Simulation summary

tetragonal Ba1 Ga1 Ge1 Rh2 (space group I4mm) | DFT-r2SCAN | formation energy from the elements -0.78 eV atom⁻¹
rhombohedral B2 Ca1 O6 Pu1 (space group R-3) | r²SCAN+U | formation energy from the elements -3.15 eV atom⁻¹